First-principles data

At the r²SCAN level, Rb2Sc2F4Br3Cl [I4mm] (-4.5% biaxial strain in the (001) plane, other dimensions held) shows a strain-induced change in total energy of 49.78 meV per atom and an avg. in-plane stress (+ = tension) of -8.043 GPa. At the SCAN level, Si₇C [Pmm2, orthorhombic] (-1.2% uniaxial strain along [010]) shows a strain-induced change in total energy of 1.740 meV per atom and a stress along the uniaxial loading direction (positive for tension) of -2.682 GPa. At the GGA-PBEsol level, KSnH [Ama2, orthorhombic] (-2% biaxial strain in the (001) plane) shows a strain-induced change in total energy of 2.771 meV per atom and an avg. in-plane stress (+ = tension) of -0.783 GPa. At the Tersoff (force field) level, ordered Ge₀.₁₂₅Si₀.₈₇₅ [P4̄m2, tetragonal] (-1.5% uniaxial strain along [001]) shows a strain-induced change in total energy of 1.332 meV per atom and a stress along the uniaxial loading direction (positive for tension) of -1.389 GPa. At the r²SCAN level, In₂Al₅P₃As₄ [R3m, rhombohedral] (-3% uniaxial strain along [0001]) shows a strain-induced change in total energy of 8.939 meV per atom and a stress along the uniaxial loading direction (positive for tension) of -4.064 GPa. According to SevenNet-0 (machine-learned potential), PbSnSSe [R3m, rhombohedral] (-3% biaxial strain in the (0001) plane) has a strain-induced change in total energy of 6.212 meV per atom and an avg. in-plane stress (+ = tension) of -1.178 GPa. According to OFR2, AlB₂P₃ [P3m1, trigonal] (+1.5% uniaxial strain along [0001]) has a strain-induced change in total energy of 2.834 meV per atom and a stress along the uniaxial loading direction (positive for tension) of 4.404 GPa. At the EAM (force field) level, Ag5Al [P4/mmm] (+0.75% uniaxial strain along [100]) shows a strain-induced change in total energy of 0.242 meV per atom and a stress along the uniaxial loading direction (positive for tension) of 0.592 GPa. At the PET-MAD-S 1.6 (machine-learned potential) level, InGa₂P₃ [Cmc2₁, orthorhombic] (+2.4% biaxial strain in the (100) plane) shows a strain-induced change in total energy of 12.27 meV per atom and an avg. in-plane stress (+ = tension) of 3.641 GPa. According to PET-MAD-S 1.6 (machine-learned potential), MgAl2O4 spinel [Fd-3m] (+0.8% uniaxial strain along [110]) has a strain-induced change in total energy of 0.484 meV per atom and a stress along the uniaxial loading direction (positive for tension) of 2.118 GPa. According to PET-OMAD-S (machine-learned potential), YLu₃Zr₂P₆ [Amm2, orthorhombic] (-1.5% biaxial strain in the (010) plane) has a strain-induced change in total energy of 7.577 meV per atom and an avg. in-plane stress (+ = tension) of -4.290 GPa. According to GGA-PBEsol, ordered Mg₀.₂₅Cd₀.₇₅S [P4̄3m, cubic] (-2.4% biaxial strain in the (001) plane) has a strain-induced change in total energy of 4.410 meV per atom and an avg. in-plane stress (+ = tension) of -1.244 GPa. At the mBEEF level, YScAl₂N₄ [P2/m, monoclinic] (+3.6% biaxial strain in the (001) plane) shows a strain-induced change in total energy of 40.31 meV per atom and an avg. in-plane stress (+ = tension) of 16.48 GPa. At the r²SCAN level, SnSi3 [Pmmn] (-3% uniaxial strain along [010]) shows a strain-induced change in total energy of 9.383 meV per atom and a stress along the uniaxial loading direction (positive for tension) of -4.334 GPa. At the GGA-PBEsol level, Mg2CdZnSe4 [P-4m2] (+1% biaxial strain in the (110) plane) shows a strain-induced change in total energy of 0.756 meV per atom and an avg. in-plane stress (+ = tension) of 0.468 GPa. At the GGA-PBEsol level, magnesium tin nitride [I4̄2d, tetragonal] (+2% uniaxial strain along [100], other dimensions held) shows a strain-induced change in total energy of 2.611 meV per atom and a stress along the uniaxial loading direction (positive for tension) of 3.290 GPa. At the MACE-MPA-0 (machine-learned potential) level, ordered Sn₀.₅Si₀.₅O₂ [Cmmm, orthorhombic] (+3% biaxial strain in the (010) plane) shows a strain-induced change in total energy of 35.96 meV per atom and an avg. in-plane stress (+ = tension) of 17.49 GPa. At the GGA-PBEsol level, Sc₄PSe₃ [Pm3̄m, cubic] (-2% biaxial strain in the (111) plane) shows a strain-induced change in total energy of 6.946 meV per atom and an avg. in-plane stress (+ = tension) of -2.938 GPa. According to r2SCAN+rVV10, Mg₆SO₃Se₂ [P1, triclinic] (+3% biaxial strain in the (100) plane) has a strain-induced change in total energy of 13.64 meV per atom and an avg. in-plane stress (+ = tension) of 4.128 GPa. At the PET-MAD-S 1.6 (machine-learned potential) level, chalcopyrite-type ZGP (+1.12% shear strain between [100] and [001]) shows a strain-induced change in total energy of 0.441 meV per atom and a shear stress component of 0.659 GPa. At the r²SCAN level, Ag₂AlBS₄ [I4̄, tetragonal] (+1.5% biaxial strain in the (001) plane) shows a strain-induced change in total energy of 2.032 meV per atom and an avg. in-plane stress (+ = tension) of 1.133 GPa. According to PET-OMAD-S (machine-learned potential), In₂GaP₃ [I4̄m2, tetragonal] (-0.75% biaxial strain in the (001) plane) has a strain-induced change in total energy of 0.805 meV per atom and an avg. in-plane stress (+ = tension) of -0.734 GPa. At the r2SCAN+rVV10+SOC level, Na2LaBiTeS3 [Pm] (+0.5% uniaxial strain along [001]) shows a strain-induced change in total energy of 0.116 meV per atom and a stress along the uniaxial loading direction (positive for tension) of 0.279 GPa. According to GGA-PBEsol, 10H-SiC [P3m1] (+1% biaxial strain in the (10-10) plane) has a strain-induced change in total energy of 3.475 meV per atom and an avg. in-plane stress (+ = tension) of 5.305 GPa.